Computed values

| Formula | Space group | System | Functional | Remark | Result | measured |
|---|---|---|---|---|---|---|
| Os2WAl | Fm-3m | (221) surface | r2SCAN+rVV10 | - | WF 4.96 eV | - |
| ZrNiSn (zirconium nickel stannide) | Pnma, no. 62 | - | r2SCAN | - | crystallographic density Dx 8.29 g cm⁻³; E_hull (compound itself excluded from the hull) 201 meV/atom; cohesion energy 5.09 eV atom⁻¹; density of states at the Fermi level 0.44 per eV per atom | ZrNiSn (MgAgAs type, F-43m): density 7.81 g/cm³ (X-ray density, X-ray powder diffraction) |
| AgAu2Sc2InO6 | C2/m, no. 12 | - | G0W0 with spin-orbit coupling | - | computed bandgap energy 2.35 eV | - |
| Heusler Fe2TiGe | - | compare: mixture | PBEsol against the same mixture relaxed again | - | PBEsol decomposition energy ΔE_decomp (compound minus competing-phase mixture) -133 meV/atom | - |
| strontium iron scandium oxide (Sr2FeScO5) | P21/c, no. 14 | - | r2SCAN+U | - | max. atomic moment 3.70 Bohr magnetons; magnetisation μ0M 0.00 T; lowest energy among non-FM spin configurations, referenced to FM -5 meV per magnetic atom | - |
| (11-26) Ag3AlSb2S6 surface | R-3, no. 148 | - | r2SCAN+rVV10 | - | γ_surf 0.45 J m-2 | - |
| niobium molybdenum oxide (Nb2Mo2O11) | Pmn21, no. 31 | - | r2SCAN | - | crystallographic density Dx 4.34 g cm⁻³; E_hull (compound itself excluded from the hull) 17 meV/atom; cohesion energy 6.13 eV atom⁻¹ | - |
| La8Bi7IO32 | P1, no. 1 | - | HSE06 | - | formation energy from the elements -1.92 eV atom⁻¹ | - |
| Mg2HfSn2Se8 | P212121 | (100) surface | r2SCAN+rVV10 | - | γ_surf 0.35 J m-2 | - |
| SmDyAl2O6 | Pmn21 | (010) surface | r2SCAN | 4f levels left out | IP 6.37 eV | - |
| LiCu4O5 | I4/m | - | PBEsol | - | computed bandgap energy 0.00 eV | - |
| Rh2TaIn | I4/mmm | (112) surface | r2SCAN | - | γ_surf 1.61 J m-2 | - |